Calculated properties

bare TiN(111), ending in Ti, surface Ti atom (bonded to 3 N, and to 2 O of the adsorbate; 0.1 Å above the adsorbate-free surface's top heavy atom) beside reacted RuO4 (split into Ru (on Ti) and 4 × O (on Ti)), surface coverage 1.08 nm⁻² by r²SCAN ΔSCF on r²SCAN+rVV10 geometries (remark: its lab check passed, but had no case like this; other products may be lower) => core-level Ti 2p3/2 binding-energy shift (relative to the substrate's own line) 0.13 eV, initial-state part of the Ti 2p3/2 shift (relative to the substrate's own line) 0.21 eV, final-state (screening) part of the Ti 2p3/2 shift (relative to the substrate's own line) -0.08 eV
hydroxylated (001) surface of anatase TiO2 with 4.7 terminal OH groups per nm², Ti atom (in Br3Ti; bonded to 3 Br, and to 2 O of the surface) of the adsorbed product of the step O-H* + TiBr4 → O-TiBr3* + HBr, surface coverage 0.78 nm⁻² by r²SCAN ΔSCF on r²SCAN+rVV10 geometries (remark: not checked against measurements; the real surface's full reconstruction is left out; the product may have lower forms; less sure for a transition metal in a compound) => core-level Ti 2p3/2 binding-energy shift (relative to Ti bonded to 4 Br in gaseous TiBr4) -1.13 eV, initial-state part of the Ti 2p3/2 shift (relative to Ti bonded to 4 Br in gaseous TiBr4) -0.07 eV, final-state (screening) part of the Ti 2p3/2 shift (relative to Ti bonded to 4 Br in gaseous TiBr4) -1.06 eV